Calculated properties

V₂NiSe₄ [C2/m] | DFT (r2SCAN) | net magnetic moment 0.0 μB/atom
Zr₂SiN₃Cl₃ [P31m] | r2SCAN+rVV10 | net magnetic moment 0.0 μB/atom
Li4SeS2 [P4mm] | DFT (r2SCAN) | net magnetic moment 0.0 μB/atom
rhombohedral AlBiO₃ [R3c] | r2SCAN+U | net magnetic moment 0.0 μB/atom
NaOCN [Ima2] | DFT-PBE | net magnetic moment 0.0 μB/atom
CuCrO4 [Cmcm] | r2SCANh | net magnetic moment 0.0 μB/atom
MoTa₃B₄ [Pmm2] | DFT-PBE | net magnetic moment 0.0 μB/atom
Sn₄In₂Au₃ [I-4m2] | DFT (r2SCAN) | net magnetic moment 0.0 μB/atom
Na3Co4Ge4 [I-43m] | DFT-PBEsol | net magnetic moment 0.0 μB/atom
BaClF [P213] | r2SCAN0 | net magnetic moment 0.0 μB/atom
WOCl₂ [C2/c] | r2SCAN+U | net magnetic moment 0.0 μB/atom
beta-YAl3 [R-3m] | DFT (r2SCAN) | net magnetic moment 0.0 μB/atom
TlLiK₄O₄ [I222] | DFT (r2SCAN) | net magnetic moment 0.0 μB/atom
In₃Pd₄Tm [P4/mmm] | DFT-PBE (remark: 4f moments left out) | net magnetic moment 0.0 μB/atom
Al₃FeO₆ [Pm] | DFT (r2SCAN) | net magnetic moment 0.0 μB/atom
La2WO6 [P-3m1] | DFT-PBE | net magnetic moment 0.0 μB/atom
MoCrRb₂Cl₆ [C2/c] | r2SCAN+U+rVV10 | net magnetic moment 0.0 μB/atom
SnPbTl₂F₆ [R3] | r2SCAN+rVV10 | net magnetic moment 0.0 μB/atom
Rh6Te [P4/mmm] | DFT-PBE | net magnetic moment 0.0 μB/atom
Ga₂PdLi [Fm-3m] | DFT-PBE | net magnetic moment 0.0 μB/atom
Ba₂TeF₂ [I4/mmm] | r2SCAN+rVV10 | net magnetic moment 0.0 μB/atom
CrAl4 [I4/m] | DFT (r2SCAN) | net magnetic moment 0.0 μB/atom
AgSbSeS [P-1] | r2SCAN+rVV10 | net magnetic moment 0.0 μB/atom
Sc₂MgO₄ [Fd-3m] | DFT-PBE | net magnetic moment 0.0 μB/atom
Ti2NiPd [Pmmn] | DFT (r2SCAN) | net magnetic moment 0.2 μB/atom
Hf₃Co₃SbTe₃ [R3m] | r2SCAN+rVV10 | net magnetic moment 0.0 μB/atom
MoCa₃O₆ [R-3] | DFT (r2SCAN) | net magnetic moment 0.0 μB/atom
BeNi₃Ho₅ [C2/m] | DFT (r2SCAN) (remark: 4f moments left out) | net magnetic moment 0.0 μB/atom
MgBr2·2H2O [C2/m] | DFT-PBE | net magnetic moment 0.0 μB/atom
Li2TeO4 [Imma] | r2SCAN+rVV10 | net magnetic moment 0.0 μB/atom
SbSF [Cmc2₁] | DFT (r2SCAN) | net magnetic moment 0.0 μB/atom
TiPdF₆ [Fm-3m] | DFT (r2SCAN) | net magnetic moment 0.0 μB/atom